Computed values

## SrV<sub>3</sub>O<sub>7</sub> (#59), Al replacing vanadium (9-fold site), substitution level 1/12
r²SCAN results
net spin moment of the cell: 10 μB
largest spin moment on one atom: 0.763 μB

## ilmenite CdSnO3 (R-3), Lu substituting for Sn, 1 in 8
PBEsol results
net spin moment of the cell: 1 μB
largest spin moment on one atom: 0.085 μB

## rhombohedral Ba<sub>2</sub>BiTaO<sub>6</sub>, Rb replacing Ba, substitution level 1/6
r²SCAN results
remark: doubtful: the moment doesn't fit the electron count, so bands are partly filled on this k-mesh
net spin moment of the cell: 0.750 μB
largest spin moment on one atom: 0.117 μB

## MgCd2Zn5O8 (Pm), neutral Zn vacancy (site 3 of 5), 32-atom cell
optB88-vdW results
remark: doubtful: the moment doesn't fit the electron count, so bands are partly filled on this k-mesh
net spin moment of the cell: 1.741 μB
largest spin moment on one atom: 0.485 μB

## ScBiTe3, neutral Sc vacancy in a sheet, 35-atom cell
r²SCAN+D3(BJ)-ATM results
net spin moment of the cell: 2.999 μB
largest spin moment on one atom: 0.475 μB

## Na<sub>2</sub>TlBiI<sub>6</sub> (#146), neutral missing Na atom (site 2 of 2), calculated in a cell of 30 atoms
PBEsol results
remark: doubtful: the moment doesn't fit the electron count, so bands are partly filled on this k-mesh
net spin moment of the cell: 0.555 μB
largest spin moment on one atom: 0.100 μB

## ZnN<sub>6</sub> (#1), neutral missing Zn atom, calculated in a cell of 28 atoms
LDA results
net spin moment of the cell: 2 μB
largest spin moment on one atom: 0.238 μB

## LuSi<sub>2</sub>NbO<sub>8</sub> (#82), neutral missing Si atom (site 1 of 2), calculated in a cell of 60 atoms
EV93 results
net spin moment of the cell: 4.003 μB
largest spin moment on one atom: 0.607 μB

## K2LiNiF6 (Fm-3m), Sr substituting for K, 1 in 6
HISS results
net spin moment of the cell: 4 μB
largest spin moment on one atom: 1.788 μB

## K2NiF4-type calcium orthosilicate, W replacing Ca, substitution level 1/10
vdW-DF2 results
net spin moment of the cell: 2 μB
largest spin moment on one atom: 1.498 μB

## Ga5AlN5As (P3), neutral N vacancy (site 3 of 3), 36-atom cell
rMS-RPBEl results
remark: doubtful: the cell isn't fully relaxed
net spin moment of the cell: 0.926 μB
largest spin moment on one atom: 0.218 μB

## zinc-blende InP (F-43m), Fe substituting for In, 1 in 16
LDA results
remark: doubtful: the run may have ended in a false, metastable or unconverged electronic or spin state
net spin moment of the cell: 0.002 μB
largest spin moment on one atom: 0.001 μB

## InAl<sub>3</sub>P<sub>2</sub>Sb<sub>2</sub> (#160), Sn replacing Sb (next to 4 Al), substitution level 1/8
r²SCAN results
remark: doubtful: the moment doesn't fit the electron count, so bands are partly filled on this k-mesh
net spin moment of the cell: 0.556 μB
largest spin moment on one atom: 0.096 μB

## CsAlTe<sub>2</sub> (#5), I replacing Te (4-fold site), substitution level 1/16
r²SCAN results
net spin moment of the cell: 1.003 μB
largest spin moment on one atom: 0.185 μB

## Ac<sub>2</sub>SiBr<sub>2</sub>, neutral Si on the Br site in a sheet, calculated in a cell of 35 atoms
r²SCAN+D4 results
remark: doubtful: the moment doesn't fit the electron count, so bands are partly filled on this k-mesh
net spin moment of the cell: 1.5 μB
largest spin moment on one atom: 0.033 μB

## strontium hafnium oxide (#167), vanadium replacing Hf, substitution level 1/6
r²SCAN results
net spin moment of the cell: 1 μB
largest spin moment on one atom: 0.855 μB

## Sc<sub>3</sub>GaN<sub>4</sub> (#47), Si replacing N (site 4 of 5), doped with 6.25% silicon
HSE06 results
remark: doubtful
net spin moment of the cell: 0.333 μB
largest spin moment on one atom: 0.115 μB

## Pb<sub>7</sub>Se<sub>3</sub>Te<sub>4</sub> (#8), neutral Te on the Pb site (site 7 of 7), calculated in a cell of 42 atoms
r²SCAN results
net spin moment of the cell: 2 μB
largest spin moment on one atom: 0.712 μB

## neptunium diarsenide (#129), neutral missing Np atom, calculated in a cell of 24 atoms
HSE06 results
remark: doubtful
net spin moment of the cell: 20.5 μB

## TiSn<sub>2</sub>S<sub>6</sub>, vanadium replacing Sn in a sheet, doped with 25% vanadium
LDA results
net spin moment of the cell: 0.948 μB
largest spin moment on one atom: 0.716 μB

## NaSr3Be3B3O9F4 (R3m), neutral F interstitial, 46-atom cell
PBEsol results
net spin moment of the cell: 0.993 μB
largest spin moment on one atom: 0.185 μB

## KSrRhH6 (F-43m), neutral Rh vacancy, 36-atom cell
PBEsol results
remark: doubtful
net spin moment of the cell: 0.403 μB
largest spin moment on one atom: 0.036 μB

## CrGa<sub>3</sub> (#136), neutral missing Ga atom (2-fold site), calculated in a cell of 32 atoms
LDA results
remark: doubtful: the moment doesn't fit the electron count, so bands are partly filled on this k-mesh
net spin moment of the cell: 1.124 μB
largest spin moment on one atom: 0.620 μB

## zeta-niobia, Li replacing Nb, substitution level 1/8
r²SCAN results
net spin moment of the cell: 4 μB
largest spin moment on one atom: 1.372 μB